[r²SCAN] BaPb in Cmcm, orthorhombic: computed bandgap energy = 0.00 eV
[r2SCAN+U+rVV10] CsCrO2 in Pna2_1, orthorhombic: magnetic moment per atom = 0.75 μB/atom
[r²SCAN] NaF(BF4) in P-1, triclinic: G = 7.4 GPa, Young's modulus = 20 GPa
[r²SCAN] VPS3 in Cmc21: density ρ = 2.91 g cm⁻³, formation energy ΔEcp relative to the most competing phases = -42 meV per atom, crystal binding energy relative to isolated atoms = 4.17 eV/atom
[HSE] Na2CaSb2 in P42/mnm: computed minimum vertical gap between the valence and conduction bands = 0.57 eV
[r2SCAN+rVV10] rubidium tribromoplumbate (RbPbBr3) in Pnma, orthorhombic: density ρ = 4.82 g cm⁻³, formation energy ΔEcp relative to the most competing phases = 51 meV per atom, crystal binding energy relative to isolated atoms = 3.08 eV/atom
[HSEsol] Cs2AgAuCl6 in P4/mmm, tetragonal: largest local moment = 0.20 μB, magnetisation μ0M = 0.00 T
[LDA] LiNdPb6 in Fm-3m, cubic (remark: 4f moments left out): magnetic moment per atom = 0.00 μB/atom
[r2SCAN+U] NaScV3O5 in P2/m, monoclinic: largest local moment = 2.19 μB, magnetisation μ0M = 0.00 T, magnetic energy difference ΔE = E_other − EFM (lowest-energy other order) = -230 meV per magnetic atom
[r²SCAN] MnHg8O in C2/m, monoclinic: density ρ = 11.47 g cm⁻³, crystal binding energy relative to isolated atoms = 1.34 eV/atom, total density of states (TDOS) at EF = 0.19 per eV per atom
[GGA-PBE] W5SiB2 in I4/mcm, tetragonal: density ρ = 15.71 g cm⁻³, formation energy ΔEcp relative to the most competing phases = -8 meV per atom, crystal binding energy relative to isolated atoms = 7.65 eV/atom, total density of states (TDOS) at EF = 0.53 per eV per atom
[r2SCAN+rVV10] AgRuO3 in R-3c, rhombohedral: magnetic moment per atom = 0.00 μB/atom
[r2SCANh] K2InH2(BH4) in P2_1/m, monoclinic: computed minimum vertical gap between the valence and conduction bands = 1.69 eV, density ρ = 2.08 g cm⁻³, formation energy ΔEcp relative to the most competing phases = 25 meV per atom
[r²SCAN] Cs34Sr7S24 in P1: computed bandgap energy = 2.48 eV
[r2SCAN+rVV10] Zn(OH)2 in Aea2: density ρ = 3.67 g cm⁻³, formation energy ΔEcp relative to the most competing phases = 29 meV per atom, crystal binding energy relative to isolated atoms = 3.69 eV/atom; vs measured: Zn(OH)2 (ε, P212121): density 3.05 g/cm³
[r²SCAN] Li5Mn4Sb4 in P4mm, tetragonal: V/N = 20.7 A^3/atom
[r²SCAN] Na2AgBiO4 in P2/m, monoclinic: V/N = 14.1 A^3/atom
[r²SCAN] Co2Ni in Pnma: magnetic moment per atom = 1.45 μB/atom
[r²SCAN] Ag4MoO5 in I-4, tetragonal: magnetic moment per atom = 0.00 μB/atom
[r2SCAN+rVV10] NaLuSi2O4(OH)4 in P2_1, monoclinic: formation energy = -2.37 eV/atom
[LDA] CsTaTe3 in P6_3/mmc, hexagonal, compare: unasked: LDA equilibrium volume = 32.57 A^3/atom, formation energy in the local density approximation = -0.597 eV/atom
[r2SCAN+rVV10] Cs2Pb2S3 in R-3m, rhombohedral: magnetic moment per atom = 0.00 μB/atom
[PBEsol+U+V] K2CoFeO4 in I-4, element: Co: mean Hubbard parameter U from linear-response calculations = 7.09 eV, mean extended Hubbard parameter V for metal–ligand pairs (linear response) = 1.60 eV, fraction of d character at the top of the valence band in PBEsol+U+V = 19 %
[r²SCAN] brunogeierite (iron(II) orthogermanate): magnetic moment per atom = 1.14 μB/atom